Simulation summary

MnTl2F6 (Fm-3m, no. 225) / r2SCAN+U / energy above hull: 6 meV/atom / density: 6.28 g/cm³ / formation energy with spin-orbit coupling: -2.351 eV/atom
PtRbCsSe2 (Imm2, no. 44) / r2SCAN+rVV10 / energy above hull: 8 meV/atom / cohesive energy: 3.69 eV/atom / density: 6.27 g/cm³ / formation energy with spin-orbit coupling: -1.049 eV/atom